crystal; system; method; remark; isotropic ⁶⁷Zn hyperfine coupling constant [MHz]; smallest-magnitude principal component of the zinc-67 hyperfine interaction [MHz]; ⁶⁷Zn HFC tensor principal value of intermediate magnitude [MHz]; ⁶⁷Zn hyperfine tensor eigenvalue of greatest magnitude [MHz]
a-InGaZnO (In:Ga:Zn = 1:1:4); "Zn atom (neighbours O at 1.95, 1.97 and 1.97 Å; nearest metal Zn at 2.72 Å; 2.11 Å from the defect) at an O vacancy (charge +1; the missing O was bonded to 4 Zn; nearest metals Zn at 1.8 Å, Zn at 2.1 Å, Zn at 3.1 Å, Zn at 3.2 Å and In at 3.4 Å)"; r2SCAN; "not checked against measurements; a learned potential made the glass; it may ionize in a larger cell; the isotropic part lacks core polarization; this form is never the stable one in HSE06"; 245; 235; 236; 263